Computed values

C4RhY3 in #12 | r²SCAN+rVV10 | energy of formation -0.43 eV per atom
Al14O32Sr12Te in #82, Be atom occupying an Al lattice site (Be_{Al}) | r²SCAN, against HSE06's band edges | defect's acceptor level, above the valence-band top 1.17 eV | defect's deepest level, from the nearer band edge 1.17 eV
NiRu4Al5 in P4/m | r²SCAN | bulk modulus 209 GPa
ZrPd3 in P63/mmc, (0001) surface | r²SCAN | work function 4.64 eV
O6Ru2Ti in #65, (0 1 0)-oriented surface | r²SCAN | surface energy 0.97 J/m²
F3InMn in #221 | r²SCAN+U | largest atomic moment 4.25 μB | magnetisation 0.00 T | lead of parallel spins over the best other order -26 meV per magnetic atom
Ta3Mo3N4 in P4mm | r²SCAN+rVV10 | bulk modulus 338 GPa
Al2LaRh in #63, (0 1 0)-oriented surface | RPBE | adsorption energy of N by RPBE -1.62 eV